Simulation summary

r²SCAN gives RhAgZn4 [C2/m, #12] an absorption cross section per particle volume (C_abs/V) for a small sphere immersed in water, 400 to 700 nm of 18 μm²/μm³ and an absorption cross section per particle volume (C_abs/V) for a small sphere immersed in water, 700 to 1350 nm of 4.7 μm²/μm³.
r²SCAN predicts that SrPt2CuAl [I-4m2, #119] has an absorption cross section per particle volume (C_abs/V) for a small sphere immersed in water, 400 to 700 nm of 20 μm²/μm³ and an absorption cross section per particle volume (C_abs/V) for a small sphere immersed in water, 700 to 1350 nm of 7.8 μm²/μm³.
r²SCAN gives BaMgSn [P4/nmm, #129] an absorption cross section per particle volume (C_abs/V) for a small sphere immersed in water, 400 to 700 nm of 12 μm²/μm³ and an absorption cross section per particle volume (C_abs/V) for a small sphere immersed in water, 700 to 1350 nm of 1.9 μm²/μm³.
r²SCAN gives La2MgHf [P4/mmm] an absorption cross section per particle volume (C_abs/V) for a small sphere immersed in water, 400 to 700 nm of 16 μm²/μm³ and an absorption cross section per particle volume (C_abs/V) for a small sphere immersed in water, 700 to 1350 nm of 3.8 μm²/μm³.
r²SCAN predicts that SrNiAuGa2 [P4/nmm, #129] has an absorption cross section per particle volume (C_abs/V) for a small sphere immersed in water, 400 to 700 nm of 24 μm²/μm³ and an absorption cross section per particle volume (C_abs/V) for a small sphere immersed in water, 700 to 1350 nm of 4.6 μm²/μm³.
r²SCAN gives Sr2Pd4In3 [Cmce, #64] an absorption cross section per particle volume (C_abs/V) for a small sphere immersed in water, 400 to 700 nm of 28 μm²/μm³ and an absorption cross section per particle volume (C_abs/V) for a small sphere immersed in water, 700 to 1350 nm of 5.0 μm²/μm³.
r²SCAN predicts that Ti6CON [P42nm, #102] has an absorption cross section per particle volume (C_abs/V) for a small sphere immersed in water, 400 to 700 nm of 15 μm²/μm³ and an absorption cross section per particle volume (C_abs/V) for a small sphere immersed in water, 700 to 1350 nm of 6.2 μm²/μm³.
r²SCAN predicts that TiPd5Ge [P4/mmm] has an absorption cross section per particle volume (C_abs/V) for a small sphere immersed in water, 400 to 700 nm of 9.5 μm²/μm³ and an absorption cross section per particle volume (C_abs/V) for a small sphere immersed in water, 700 to 1350 nm of 2.5 μm²/μm³.
r²SCAN gives Ta2PdPt6 [C2/m, #12] an absorption cross section per particle volume (C_abs/V) for a small sphere immersed in water, 400 to 700 nm of 9.6 μm²/μm³ and an absorption cross section per particle volume (C_abs/V) for a small sphere immersed in water, 700 to 1350 nm of 3.2 μm²/μm³.
r²SCAN predicts that Rh2TaGe [Cmcm, #63] has an absorption cross section per particle volume (C_abs/V) for a small sphere immersed in water, 400 to 700 nm of 8.7 μm²/μm³ and an absorption cross section per particle volume (C_abs/V) for a small sphere immersed in water, 700 to 1350 nm of 4.5 μm²/μm³.
r²SCAN predicts that Er4RhIn [F-43m, #216] has an absorption cross section per particle volume (C_abs/V) for a small sphere immersed in water, 400 to 700 nm of 15 μm²/μm³ and an absorption cross section per particle volume (C_abs/V) for a small sphere immersed in water, 700 to 1350 nm of 5.4 μm²/μm³.
r²SCAN gives TaMo6 [C2/m] an absorption cross section per particle volume (C_abs/V) for a small sphere immersed in water, 400 to 700 nm of 9.4 μm²/μm³ and an absorption cross section per particle volume (C_abs/V) for a small sphere immersed in water, 700 to 1350 nm of 4.1 μm²/μm³.
r²SCAN predicts that Ba2Mg5Zn4 [C2/m, #12] has an absorption cross section per particle volume (C_abs/V) for a small sphere immersed in water, 400 to 700 nm of 22 μm²/μm³ and an absorption cross section per particle volume (C_abs/V) for a small sphere immersed in water, 700 to 1350 nm of 4.8 μm²/μm³.
r²SCAN predicts that Pt6AgIn8 [R-3, #148] has an absorption cross section per particle volume (C_abs/V) for a small sphere immersed in water, 400 to 700 nm of 17 μm²/μm³ and an absorption cross section per particle volume (C_abs/V) for a small sphere immersed in water, 700 to 1350 nm of 6.9 μm²/μm³.
r²SCAN predicts that TiNiZnAl [F-43m, #216] has an absorption cross section per particle volume (C_abs/V) for a small sphere immersed in water, 400 to 700 nm of 12 μm²/μm³ and an absorption cross section per particle volume (C_abs/V) for a small sphere immersed in water, 700 to 1350 nm of 5.6 μm²/μm³.
r²SCAN predicts that Y3BiS2 [P-3m1, #164] has an absorption cross section per particle volume (C_abs/V) for a small sphere immersed in water, 400 to 700 nm of 27 μm²/μm³ and an absorption cross section per particle volume (C_abs/V) for a small sphere immersed in water, 700 to 1350 nm of 8.6 μm²/μm³.
r²SCAN gives MgZr4 [I4/m, #87] an absorption cross section per particle volume (C_abs/V) for a small sphere immersed in water, 400 to 700 nm of 15 μm²/μm³ and an absorption cross section per particle volume (C_abs/V) for a small sphere immersed in water, 700 to 1350 nm of 4.2 μm²/μm³.
r²SCAN+rVV10 predicts that AuBi2Se [R-3m, #166] has an absorption cross section per particle volume (C_abs/V) for a small sphere immersed in water, 400 to 700 nm of 9.4 μm²/μm³ and an absorption cross section per particle volume (C_abs/V) for a small sphere immersed in water, 700 to 1350 nm of 3.2 μm²/μm³.
r²SCAN gives Lu5Ni19B6 [P6/mmm] an absorption cross section per particle volume (C_abs/V) for a small sphere immersed in water, 400 to 700 nm of 18 μm²/μm³ and an absorption cross section per particle volume (C_abs/V) for a small sphere immersed in water, 700 to 1350 nm of 4.4 μm²/μm³.
r²SCAN gives LaAl6 [P4/nbm, #125] an absorption cross section per particle volume (C_abs/V) for a small sphere immersed in water, 400 to 700 nm of 7.8 μm²/μm³ and an absorption cross section per particle volume (C_abs/V) for a small sphere immersed in water, 700 to 1350 nm of 3.1 μm²/μm³.
r²SCAN gives HfRh5P [P4/mmm, #123] an absorption cross section per particle volume (C_abs/V) for a small sphere immersed in water, 400 to 700 nm of 11 μm²/μm³ and an absorption cross section per particle volume (C_abs/V) for a small sphere immersed in water, 700 to 1350 nm of 5.2 μm²/μm³.
r²SCAN predicts that Ba3Ag2Ga4 [C2/m, #12] has an absorption cross section per particle volume (C_abs/V) for a small sphere immersed in water, 400 to 700 nm of 27 μm²/μm³ and an absorption cross section per particle volume (C_abs/V) for a small sphere immersed in water, 700 to 1350 nm of 6.5 μm²/μm³.
r²SCAN predicts that La2NiPd [Amm2] has an absorption cross section per particle volume (C_abs/V) for a small sphere immersed in water, 400 to 700 nm of 18 μm²/μm³ and an absorption cross section per particle volume (C_abs/V) for a small sphere immersed in water, 700 to 1350 nm of 6.0 μm²/μm³.
r²SCAN gives Ba2Au4InSn3 [P-4m2, #115] an absorption cross section per particle volume (C_abs/V) for a small sphere immersed in water, 400 to 700 nm of 21 μm²/μm³ and an absorption cross section per particle volume (C_abs/V) for a small sphere immersed in water, 700 to 1350 nm of 6.6 μm²/μm³.